Simulation summary

According to SOGGA11, the neutral H interstitial (H(i)) in Ni4Pt (I4/m) (30-atom cell, Ni-rich) (remark: doubtful: it includes the strain energy of another functional's geometry) has a ΔE_f of 0.54 eV.

According to hybrid DFT (HSE06), a neutral Zn vacancy (site 3 of 3) in Ba2Au3Zn4Sn (P-4m2) (30-atom cell, from the pure elements) (remark: doubtful: it includes the strain energy of another functional's geometry) has a ΔE_f of 0.59 eV.

According to DFT-PBEsol, a neutral N vacancy in Ba2RuN2 (I4/mmm) (25-atom cell, from the pure elements) has a ΔE_f of 2.69 eV.

According to r²SCAN+D4, a neutral vacancy on the Ac sublattice (V(Ac)) in AcLiSbH (P3m1) (32-atom cell, from the pure elements) has a ΔE_f of 7.45 eV.

At the DFT (LDA) level, a neutral Ga-on-Sb antisite defect (Ga(Sb)) (site 3 of 8) in Al7GaSb8 (Cm) (32-atom cell, from the pure elements) (remark: doubtful: it includes the strain energy of another functional's geometry) shows a ΔE_f of 1.90 eV.

According to PET-OMAD-S (machine-learned potential), a neutral Sn vacancy (10-fold site) in AgSn5 (Fmmm) (24-atom cell, Ag-rich) has a ΔE_f of 0.49 eV.

At the r²SCAN+SOC level, a neutral vacancy on the Cu sublattice (V(Cu)) in Al10Cu2Mo3W (Cmmm) (32-atom cell, from the pure elements) shows a ΔE_f of 1.52 eV.

At the optB86b-vdW level, a neutral vacancy on the Ga sublattice (V(Ga)) (7-fold site) in Ga3Co2Ba (Cmcm) (24-atom cell, from the pure elements) (remark: doubtful: it includes the strain energy of another functional's geometry) shows a ΔE_f of 2.51 eV.

At the SevenNet-0+D3(BJ) (machine-learned potential) level, a neutral P-on-Al antisite defect (P(Al)) (site 2 of 7) in Al7P5As2 (Cm) (42-atom cell, from the pure elements) shows a ΔE_f of 1.42 eV.

According to MS-B86bl, a neutral Sn-on-Pt antisite defect (Sn(Pt)) (next to 4 Pd and 8 Pt) in SnPdPt6 (P4/mmm) (32-atom cell, from the pure elements) (remark: doubtful: it includes the strain energy of another functional's geometry) has a ΔE_f of -1.36 eV.

According to r²SCAN+rVV10, a neutral P vacancy in In2Ga2PSb3 (P3m1) (32-atom cell, from the pure elements) has a ΔE_f of 2.53 eV.

According to DFT-PBEsol, a neutral Au-on-Pd antisite defect (Au(Pd)) (4-fold site) in AuPd3La2As4 (P-4m2) (30-atom cell, from the pure elements) has a ΔE_f of 0.79 eV.

At the WC level, a neutral vacancy on the I sublattice (V(I)) (next to 1 Cs, 3 In and 2 Tl) in In2TlCsI4 (P2/m) (32-atom cell, from the pure elements) (remark: doubtful: it includes the strain energy of another functional's geometry) shows a ΔE_f of 3.07 eV.

According to hybrid DFT (HSE06), a neutral vacancy on the Al sublattice (V(Al)) (2-fold site) in Al9Ni2Sr (P6/mmm) (24-atom cell, from the pure elements) (remark: doubtful: it includes the strain energy of another functional's geometry) has a ΔE_f of 0.82 eV.

At the DFT (r2SCAN) level, a neutral vacancy on the Zn sublattice (V(Zn)) (site 1 of 2) in AlZn3Zr4 (P4/mmm) (32-atom cell, from the pure elements) shows a ΔE_f of 1.99 eV.

At the optB88-vdW level, a neutral vacancy on the Pt sublattice (V(Pt)) (site 1 of 3) in Pt3Sn2S3Se7 (P3m1) (45-atom cell, from the pure elements) (remark: doubtful: it includes the strain energy of another functional's geometry) shows a ΔE_f of 3.57 eV.

According to DFT-PBEsol, a neutral vacancy on the La sublattice (V(La)) in MoLa2O6 (P21/c) (36-atom cell, from the pure elements) has a ΔE_f of 12.19 eV.

According to DFT (r2SCAN), a neutral P vacancy (next to 1 Ga and 3 In) in InGa3P2As2 (P3m1) (32-atom cell, from the pure elements) has a ΔE_f of 2.54 eV.

At the hybrid DFT (HSE06) level, the neutral H interstitial (H(i)) in Ga8Co4Y (I4/mmm) (26-atom cell, from the pure elements) (remark: doubtful: it includes the strain energy of another functional's geometry) shows a ΔE_f of 0.00 eV.

At the PET-OMat-S (machine-learned potential) level, a neutral vacancy on the N sublattice (V(N)) in Ni3PdN (C2/m) (30-atom cell, from the pure elements) shows a ΔE_f of 0.12 eV.

According to optB88-vdW, a neutral vacancy on the As sublattice (V(As)) (site 2 of 4) in GaIn6As7 (I-4m2) (28-atom cell, from the pure elements) (remark: doubtful: it includes the strain energy of another functional's geometry) has a ΔE_f of 2.03 eV.

According to r²SCAN+rVV10, a neutral Rh-on-Sc antisite defect (Rh(Sc)) (site 3 of 3) in SnRh4Sc5 (P4/mmm) (40-atom cell, from the pure elements) (remark: doubtful) has a ΔE_f of 1.56 eV.

According to DFT (r2SCAN), a neutral vacancy on the Au sublattice (V(Au)) (10-fold site) in Au6Sr2Ge3 (P31m) (33-atom cell, from the pure elements) (remark: doubtful: a label or description may not fit the structure that was computed) has a ΔE_f of 0.75 eV.

According to BEEF-vdW, a neutral Rb interstitial in RbCuF3 (P4/mbm) (30-atom cell, from the pure elements) (remark: doubtful: it includes the strain energy of another functional's geometry) has a ΔE_f of 2.47 eV.

At the N12 level, a neutral native Li interstitial (Li(i)) in V2MnBaLi2O8 (P-3) (42-atom cell, from the pure elements) (remark: doubtful: it includes the strain energy of another functional's geometry) shows a ΔE_f of 0.19 eV.

At the BEEF-vdW level, a neutral vacancy on the Cu sublattice (V(Cu)) in Cu2La2Mg (P4/mbm) (30-atom cell, from the pure elements) (remark: doubtful: it includes the strain energy of another functional's geometry) shows a ΔE_f of 0.69 eV.

At the DFT-PBEsol level, a neutral vacancy on the Cs sublattice (V(Cs)) in AgLuCs2Br6 (Fm-3m) (30-atom cell, from the pure elements) shows a ΔE_f of 4.64 eV.

At the hybrid DFT (HSE06) level, a neutral vanadium-on-Ti antisite defect (12-fold site) in VTiCSi (Pmm2) (32-atom cell, from the pure elements) (remark: doubtful: it includes the strain energy of another functional's geometry) shows a ΔE_f of 0.29 eV.

According to PET-OMAD-S (machine-learned potential), a neutral Al interstitial in Sr2Zn7Al (P-4m2) (30-atom cell, from the pure elements) has a ΔE_f of 1.10 eV.

According to DFT-PBEsol, a neutral Ti vacancy in Sr2TiAlO6 (Fm-3m) (40-atom cell, from the pure elements) has a ΔE_f of 16.47 eV.

At the DFT (LDA) level, a neutral vacancy on the Sn sublattice (V(Sn)) in Sn2Rb2O3 (R-3m) (28-atom cell, from the pure elements) (remark: doubtful: it includes the strain energy of another functional's geometry) shows a ΔE_f of 4.55 eV.

At the hybrid DFT (HSE06) level, a neutral P vacancy (next to 4 B) in AlB2P2As (P21) (48-atom cell, from the pure elements) (remark: doubtful: it includes the strain energy of another functional's geometry) shows a ΔE_f of 5.21 eV.